Calculated properties

DFT (PBEsol) predicts that PbHg₄S₄Se in R3m, rhombohedral (remark: without LO-TO splitting) has a maximum zone-center phonon frequency (no LO-TO splitting) of 254 cm⁻¹.
DFT (PBEsol) predicts that MgCd₂HgSe₄ in Pmm2, orthorhombic (remark: without LO-TO splitting) has a maximum zone-center phonon frequency (no LO-TO splitting) of 280 cm⁻¹.
r2SCAN meta-GGA gives MgCdHg2Se4 in Pm (on the lattice of MgCdHg2S4) (remark: without LO-TO splitting) a maximum zone-center phonon frequency (no LO-TO splitting) of 332 cm⁻¹.
EAM (force field) gives Zr₂CoAl₈ in P4/mmm, tetragonal (remark: doubtful: it relaxed to a cell whose proportions differ from the given one's by over 8%; without LO-TO splitting) a maximum zone-center phonon frequency (no LO-TO splitting) of 290 cm⁻¹.
DFT (PBEsol) gives GaAl₂As₃ in P3m1, trigonal (+1.6% (112̄0) biaxial strain) (remark: without LO-TO splitting) a maximum zone-center phonon frequency (no LO-TO splitting) of 358 cm⁻¹.
r2SCAN meta-GGA gives Sc2GaN3 in P21/m (remark: without LO-TO splitting) a maximum zone-center phonon frequency (no LO-TO splitting) of 679 cm⁻¹.
DFT (PBEsol) gives NaRbK₂OI₂ in I4mm, tetragonal (remark: without LO-TO splitting) a maximum zone-center phonon frequency (no LO-TO splitting) of 340 cm⁻¹.
r2SCAN meta-GGA predicts that BeCdSe₂ in I4̄2d, tetragonal (remark: without LO-TO splitting) has a maximum zone-center phonon frequency (no LO-TO splitting) of 488 cm⁻¹.